First-principles data

| formula | symmetry | method | bulk modulus B [GPa] |
|---|---|---|---|
| Sn₃ZrS₄Se₄ | P2/m | PET-MAD-S 1.6+D3(BJ) (machine-learned potential) | 35 |